First-principles data

When Sr at the Ba position (SrBa) in BaTiBi3 (P63/mmc) (site fraction 1/6) is calculated with BLYP, the near-Fermi-level density of states (DOS, window half-width ≈ 0.4 eV) is 0.647 states/eV per atom.

When W2RhCo (I4/mmm) is calculated with PBEsol, the near-Fermi-level density of states (DOS, window half-width ≈ 0.4 eV) is 0.604 states/eV per atom.

When Ca3Cu2Zn2Sb4 (P-3m1) is calculated with AM05, the near-Fermi-level density of states (DOS, window half-width ≈ 0.4 eV) is 0.125 states/eV per atom.

When BaCo2P4 (I4/mmm) is calculated with LAK, the near-Fermi-level density of states (DOS, window half-width ≈ 0.4 eV) is 0.571 states/eV per atom.